{"formula": "hydroxylated α-Al2O3(0001), with 15.3 bridging OH per nm²", "case": "surface Al atom (bonded to 5 O; 1.3 Å below the adsorbate-free surface's top heavy atom) beside the adsorbed product of the step OH* + MeSO3H → O3SMe* + H2O, coverage 0.73 per nm²", "xc": "r2SCAN+rVV10", "remark": "the product may have lower forms", "minimum bond distance r_min(Al–O) [angstrom]": 1.81, "length of the longest aluminum–oxygen bond [angstrom]": 1.89}